formula & symmetry & system & method & density of states N(E) averaged over approximately E$_F$ ± 0.4 eV [states/eV per atom] \\
\hline
TiRh2Ni & P4/mmm & Cu substituting for Ni, 1 in 8 & r2SCAN+rVV10 & 0.828 \\